Relaxed structures from a DFT study of Zn on Hf's site near the interface of amorphous HfO2 on amorphous In3GaZn2O8

They can include metastable forms and reference structures, such as a clean host or a free molecule. Learned potentials proposed many of the starting structures, and made any amorphous part.

A periodic cell (Ga20Hf79In60O320Zn41), relaxed in HSE06:
520
Lattice="11 11 0 -11 11 0 0 0 26.6804" pbc="T T T"
O 7.908 12.315 0.116
O 6.046 8.472 0.164
In -9.263 9.284 0.237
In 1.698 9.263 0.276
O 4.337 16.83 0.335
O 4.357 5.782 0.367
O -5.981 11.071 0.543
Ga 0.828 4.08 0.749
O -7.529 8.321 0.727
O 3.435 8.255 0.729
O 5.03 11.199 0.684
Ga 0.846 15.093 0.773
O -0.496 5.39 0.944
In -1.378 12.845 0.929
In -1.303 1.82 1.024
O -0.425 16.479 0.99
O 0.424 7.776 1.125
Zn -5.906 12.923 1.109
Zn 4.832 13.076 1.129
O 0.369 18.869 1.137
O -3.951 5.319 1.405
Zn -4.087 7.402 1.421
Zn 6.826 7.24 1.451
O -3.577 9.662 1.483
O -3.974 16.254 1.464
O -2.132 7.356 1.592
O -2.238 18.477 1.618
In -1.236 20.398 1.736
In -1.399 9.399 1.809
Zn 7.006 11.652 1.767
O 0.6 2.583 1.911
In 4.783 9.501 1.895
O 0.687 10.2 1.924
O -10.258 10.283 1.906
In -9.034 11.975 1.905
O 0.581 13.612 1.925
O 1.934 5.053 1.981
In -6.121 9.54 1.954
In 1.846 11.938 2.015
O 1.956 16.084 1.993
In 3.652 17.567 2.113
In 3.639 6.498 2.156
Zn -3.77 11.419 2.297
In -2.11 5.246 2.366
Ga 0.714 6.447 2.409
O 8.993 11.228 2.38
O -7.411 13.183 2.449
In -2.092 16.298 2.36
Ga 0.723 17.479 2.401
O -1.756 11.428 2.481
O 3.453 13.187 2.496
O -4.537 13.286 2.521
Zn 5.922 15.227 2.454
O 6.259 13.365 2.607
Zn -5.049 15.124 2.554
O -1.85 3.157 2.814
O -5.614 7.646 2.76
O 5.344 7.619 2.798
O -1.831 14.233 2.763
O -7.861 10.434 2.928
O 3.117 10.398 2.948
O 2.097 18.402 3.249
Zn 3.008 3.816 3.307
O 2.093 7.337 3.296
O 5.904 10.675 3.318
Zn 3.008 14.868 3.329
O 4.591 5.029 3.495
O 4.577 16.094 3.468
O -5.216 10.723 3.559
O -0.517 5.944 3.67
In 1.527 9.237 3.708
O -0.52 17.02 3.667
In 1.551 20.3 3.709
Zn 4.317 11.841 3.764
O -0.76 9.091 3.895
Zn -6.771 11.857 3.861
O -0.707 20.121 3.877
In -0.025 3.368 4.04
Zn -3.202 13.44 3.981
Zn 7.658 13.386 3.955
In 0 14.341 3.996
O -3.12 5.628 4.24
O -3.12 16.635 4.238
O 0.576 1.286 4.303
O 0.675 12.263 4.28
In -1.061 11.113 4.527
In 9.87 11.111 4.478
In -5.26 6.609 4.68
In 5.752 6.607 4.691
In -1.788 7.381 4.672
In -1.778 18.424 4.652
O 1.83 3.985 4.783
O 7.274 8.124 4.832
O 1.82 14.992 4.807
O -3.739 8.106 4.886
O -2.985 11.689 4.955
O 7.977 11.699 4.962
In 6.63 9.978 5.218
In -4.379 9.95 5.334
O 3.509 12.286 5.428
O -7.581 12.313 5.499
O -1.207 14.664 5.626
O -1.205 3.713 5.674
O 3.813 6.902 5.683
O 1.827 9.286 5.748
O -3.941 14.105 5.682
O 7.056 14.097 5.701
O 3.795 17.931 5.677
O -9.171 9.34 5.759
Ga -2.911 15.663 5.847
Ga -2.924 4.653 5.86
In 2.589 5.26 6.236
O 4.734 9.709 6.219
In -9.523 12.08 6.245
In 1.558 12.112 6.223
In 2.587 16.28 6.244
O -6.281 9.725 6.32
O -4.701 5.526 6.353
O -4.679 16.53 6.36
Ga -7.672 8.492 6.528
Ga 3.344 8.475 6.504
O -0.337 11.025 6.518
O 10.589 11.014 6.514
O -1.121 18.911 6.544
O -1.115 7.908 6.55
Ga -6.776 11.419 6.911
Ga 4.27 11.395 6.859
Zn -5.494 14.605 6.88
Zn 5.495 14.6 6.875
Zn 0.299 9.155 6.977
In -3.389 12.434 6.961
In 7.603 12.419 6.977
Zn 0.276 20.169 6.97
O -3.571 10.37 7.209
O 7.366 10.353 7.168
O -5.454 12.577 7.388
O 5.542 12.578 7.396
O -2.181 16.291 7.447
O 3.834 4.266 7.502
O -2.218 5.306 7.472
O 1.012 5.506 7.5
O 3.824 15.266 7.5
O 1.002 16.509 7.498
In -0.438 3.968 7.68
In -0.427 14.954 7.655
O 0.827 2.229 7.913
Ga -1.863 7.036 7.945
O -8.29 11.279 7.915
O 2.749 11.272 7.862
O 0.861 13.236 7.893
Ga -1.857 18.023 7.935
O -1.936 2.306 8.079
O -1.917 13.301 8.065
Zn -4.63 6.048 8.176
O 2.833 8.11 8.242
Zn -4.646 17.049 8.181
O 2.807 19.106 8.253
In -0.686 11.57 8.557
In 10.29 11.572 8.564
O 7.534 7.54 8.734
O -3.472 7.557 8.742
O -4.668 15.076 8.81
O 6.324 15.081 8.811
O 0.482 9.753 8.86
O 0.46 20.757 8.858
Zn 1.472 6.721 8.986
Zn 1.463 17.718 8.99
In 7.015 9.646 9.06
In -3.971 9.658 9.091
O -0.6 7.013 9.29
Zn -8.878 12.916 9.349
Zn 2.126 12.939 9.348
O -0.602 18.012 9.288
Zn -5.581 12.318 9.41
Zn 5.398 12.309 9.401
In -8.402 9.775 9.532
In 2.631 9.791 9.504
In 4.302 15.466 9.547
In 4.301 4.456 9.552
O -5.985 10.388 9.572
O 4.991 10.377 9.562
In -2.992 3.354 9.747
O -1.961 10.034 9.729
O 9.017 10.031 9.716
O 7.269 12.242 9.706
O -3.711 12.252 9.714
In -2.977 14.355 9.744
O -0.974 4.227 9.794
O -5.735 6.416 9.834
O 5.263 6.41 9.831
O -0.967 15.226 9.785
O -7.023 13.445 9.883
O 3.976 13.456 9.884
O 2.657 5.645 10.25
Ga -0.497 8.792 10.257
O 2.654 16.652 10.251
Ga -0.516 19.794 10.253
O -0.594 1.182 10.52
O -0.574 12.191 10.509
O 1.317 8.012 10.709
O -8.698 11.437 10.741
O 2.31 11.445 10.715
O 1.311 19.033 10.708
Ga -1.207 5.897 10.781
Ga -1.207 16.893 10.775
In -4 7.048 10.988
In 7 7.046 10.983
In 3.768 7.175 11.13
O 6.627 9.062 11.134
In 3.773 18.172 11.139
O 1.638 2.953 11.18
O -2.998 5.261 11.166
O -4.358 9.067 11.161
In -2.477 11.575 11.239
In 8.497 11.568 11.233
O 1.644 13.958 11.178
O -2.996 16.258 11.16
O -1.843 7.655 11.327
O -1.848 18.654 11.323
O -7.433 9.139 11.534
O 3.559 9.14 11.537
Ga -5.843 10.123 11.534
Ga 5.152 10.12 11.53
In -0.402 3.014 11.576
In -0.392 14.018 11.576
O -2.502 2.693 11.759
Zn -10.257 11.374 11.845
Zn 0.76 11.374 11.839
O -2.487 13.697 11.76
In -7.447 12.906 11.918
In 3.553 12.913 11.916
O 4.036 4.055 12.105
In 2.024 4.771 12.104
O -0.196 9.677 12.081
O 4.038 15.06 12.108
In 2.026 15.774 12.106
O -0.213 20.677 12.082
O -0.133 5.219 12.168
O -5.582 11.874 12.219
O 5.413 11.874 12.21
O -0.133 16.222 12.165
O -5.596 6.742 12.549
O 5.401 6.737 12.539
In 1.316 8.307 12.783
In 1.308 19.31 12.783
Zn -2.964 4.198 12.902
Zn -2.956 15.201 12.9
O -2.933 10.703 13.022
O 8.042 10.688 13.009
In -1.882 8.793 13.081
In -1.888 19.791 13.08
O -0.174 1.513 13.156
O 2.599 6.584 13.17
O -0.174 12.507 13.15
O 2.593 17.588 13.161
Ga 4.97 5.085 13.268
Ga 4.968 16.089 13.273
O 2.606 11.997 13.549
O -8.382 12.006 13.565
O -5.798 9.852 13.675
O 5.199 9.852 13.665
O -4.614 15.078 13.789
O 6.384 15.086 13.801
O -0.308 7.48 13.856
O 1.228 14.924 13.948
O -0.312 18.478 13.859
O 1.234 3.932 13.954
Zn -5.132 8.045 13.983
Zn 5.867 8.045 13.966
O -3.271 7.749 14.105
O 7.725 7.736 14.093
Hf -4.637 11.406 14.213
Hf 6.356 11.413 14.203
Zn -7.63 10.366 14.333
Zn 3.369 10.363 14.325
O -1.813 4.589 14.413
Hf -0.038 5.57 14.37
O -1.815 15.599 14.417
Hf -0.033 16.568 14.371
O 2.232 19.765 14.642
Hf 1.195 2.03 14.684
O 2.229 8.759 14.655
Zn -1.219 11.735 14.688
Zn 9.794 11.736 14.699
Hf 1.187 13.024 14.686
O 4.322 5.292 15.007
O 4.313 16.301 15.007
O -5.79 12.913 15.093
O 5.203 12.921 15.094
Hf 3.134 6.987 15.339
Hf 3.129 18.001 15.344
O -10.505 10.954 15.396
O 0.491 10.957 15.395
O -2.921 11.428 15.398
O 8.078 11.446 15.374
Zn -2.719 6.72 15.577
Zn -2.705 17.706 15.557
O -0.555 2.446 15.658
O -6.109 7.976 15.677
O 4.892 7.968 15.658
O -0.565 13.444 15.652
O 1.478 5.921 15.82
Hf -5.171 14.877 15.763
Hf 5.814 14.896 15.775
O 1.483 16.909 15.813
O -5.135 10.765 16.192
O 5.866 10.767 16.179
O -8.542 13.378 16.237
O 2.46 13.366 16.233
O -1.002 5.945 16.252
O -7.882 10.715 16.293
O 3.121 10.717 16.28
O -0.991 16.94 16.259
Hf -1.754 3.859 16.437
O -4.054 5.45 16.387
O -3.511 13.789 16.388
O 7.477 13.802 16.378
Hf -1.747 14.863 16.446
O -4.019 16.418 16.377
Hf -9.632 9.741 16.687
Hf 1.373 9.743 16.672
Hf -6.657 12.205 16.853
Hf 4.348 12.206 16.85
O -3.357 7.939 17.073
O 7.64 7.916 17.055
Hf -5.187 8.934 17.205
Hf 5.815 8.923 17.187
O 2.505 7.833 17.279
Hf -3.206 11.907 17.325
Hf 7.786 11.909 17.303
O -6.321 14.372 17.334
O 4.658 14.384 17.342
O 2.473 18.828 17.255
O -0.202 8.29 17.379
O -0.203 19.285 17.383
O 0.119 4.113 17.604
Hf 0.629 6.41 17.638
O 0.151 15.105 17.598
Hf 0.655 17.411 17.639
O -1.519 10.683 17.68
O 9.472 10.683 17.668
Hf 1.996 3.309 17.917
Hf 2.038 14.313 17.915
O -1.759 2.083 18.226
O -2.382 4.656 18.219
O -2.362 15.634 18.24
O -5.052 12.263 18.336
O 5.96 12.275 18.333
O -1.74 13.071 18.254
Hf -3.915 17.011 18.334
Hf -1.959 19.801 18.335
Hf -3.924 6.03 18.354
O -5.693 7.399 18.437
O 5.309 7.394 18.425
Hf -1.953 8.811 18.355
O -6.5 9.897 18.531
O 4.495 9.897 18.51
O -3.774 10.025 18.533
O 7.218 10.008 18.479
O -9.723 10.675 18.484
O 1.307 10.671 18.476
O 2.154 5.183 18.703
O -7.643 12.889 18.683
O 3.379 12.882 18.689
O 2.195 16.187 18.706
O 0.888 2.133 19.131
O 0.917 13.136 19.131
Hf -0.529 0.571 19.231
Hf -0.491 11.56 19.237
Hf 3.592 8.154 19.35
O -5.037 15.809 19.308
O 5.951 15.83 19.318
Hf -0.977 3.684 19.44
Hf -7.368 8.157 19.416
Hf -5.76 13.99 19.435
Hf -0.921 14.663 19.439
O -0.329 5.894 19.505
O -2.658 7.199 19.506
Hf 5.258 14.006 19.466
O -0.288 16.871 19.509
O -2.617 18.154 19.462
O 1.488 7.742 19.743
O 1.526 18.73 19.775
O -0.965 9.495 20.011
Hf -5.111 10.699 20.037
Hf 5.906 10.698 19.998
O -0.995 20.474 20.006
Hf -8.525 11.701 20.109
Hf 2.529 11.675 20.105
O -4.183 13.463 20.525
O 6.837 13.497 20.541
Hf 1.496 5.792 20.627
O 3.581 6.556 20.603
Hf 1.56 16.785 20.639
O -1.194 1.952 20.682
O -2.298 4.525 20.744
O 2.758 9.708 20.741
O -6.497 12.033 20.735
O 4.545 12.031 20.74
O -1.131 12.933 20.713
O 3.647 17.554 20.662
O -8.294 9.742 20.763
O -2.23 15.478 20.774
O -5.947 9.031 20.911
O 5.123 9.044 20.911
O 0.456 4.002 21.038
O -10.396 11.196 21.012
O 0.674 11.186 21.009
O 0.527 14.988 21.037
Hf -1.694 6.359 21.147
O -6.771 14.659 21.11
Hf -1.667 17.333 21.118
Hf 0.739 9.081 21.204
O 7.427 10.7 21.234
O 4.312 14.685 21.172
Hf 0.7 20.091 21.209
O -3.692 10.633 21.403
O 2.342 12.91 21.743
O -8.733 12.917 21.75
O 0.123 7.011 21.887
O 0.12 17.957 21.89
Hf -3.517 14.505 22.013
O -2.905 18.655 21.981
Hf 0.25 2.152 22.11
Hf -3.471 3.479 22.054
Hf 4.32 5.45 22.139
O -2.962 7.618 22.099
Hf 0.362 13.153 22.083
O -4.665 16.207 22.244
Hf 4.415 16.488 22.239
O -4.569 5.201 22.428
O 2.236 5.632 22.532
O 2.279 16.641 22.548
Hf 3.994 9.139 22.608
Hf -7.109 9.156 22.607
Hf 8.24 9.588 22.558
Hf -2.766 9.522 22.662
Hf -6.868 13.144 22.651
Hf 4.205 13.134 22.683
O 2.039 8.567 22.832
O -0.745 9.41 22.807
O 1.96 19.569 22.833
O -0.746 20.38 22.82
O -2.095 5.409 23.081
O -6.784 11.05 23.131
O -1.956 2.633 23.228
O 4.872 7.288 23.156
O 4.279 11.031 23.156
O -2.31 16.353 23.15
O -6.226 7.396 23.283
O 6.251 13.311 23.289
O -4.811 13.368 23.266
O -2.11 13.615 23.279
Hf -3.979 17.715 23.519
O 4.062 4.07 23.636
O 0.574 0.694 23.744
O 0.639 11.682 23.732
O 4.063 15.045 23.652
O 0.506 3.282 23.822
Hf -3.705 6.588 23.818
Hf 1.394 6.893 23.835
O 0.435 14.245 23.831
Hf 1.339 17.872 23.812
O 7.002 8.764 23.932
O 8.658 10.983 24.119
O -2.356 10.905 24.246
O -3.686 8.648 24.27
Hf -1.233 4.218 24.521
Hf -1.317 15.191 24.549
O -7.784 12.843 24.564
O 3.257 12.802 24.596
Hf -0.455 10.267 24.688
Hf -3.46 12.664 24.65
Hf -0.541 21.273 24.714
Hf 7.563 12.637 24.761
O -0.016 5.936 24.931
O -7.278 9.235 24.866
O 3.903 9.184 24.866
O -4.852 11.161 24.944
O -0.109 16.953 24.873
O -5.237 5.848 25.013
O 2.908 6.371 25.031
O 5.866 5.904 25.074
O 6.2 11.209 25.1
O 2.799 17.332 25.061
O 0.624 8.533 25.238
O -2.684 18.014 25.204
Hf 1.172 1.92 25.254
O -2.995 3.592 25.3
Hf -6.858 11.144 25.271
Hf 4.224 11.12 25.323
Hf 1.21 12.915 25.269
O 0.567 19.525 25.265
O -2.564 6.298 25.5
O -2.939 14.38 25.547
Hf 3.84 4.373 25.594
Hf -6.507 7.427 25.59
Hf 3.841 15.402 25.603
Hf 4.569 7.42 25.707
Zn 7.272 9.58 25.72
O -2.433 16.758 25.856
Hf -3.667 9.884 26.077
O -0.163 0.606 26.212
O -0.4 3.152 26.199
O -1.663 9.163 26.235
O -0.13 11.609 26.194
O -0.386 14.179 26.233
O 2.177 3.54 26.285
Zn -4.217 4.681 26.284
O 2.184 14.528 26.298
Zn -4.248 15.6 26.314
O -1.736 20.259 26.286
Hf -0.953 7.118 26.374
O -5.749 14.207 26.379
O 5.255 14.276 26.424
Hf -0.946 18.169 26.36
O -8.622 11.329 26.499
O 2.41 11.267 26.538
O -4.961 8.335 26.566
O -3.04 11.913 26.634
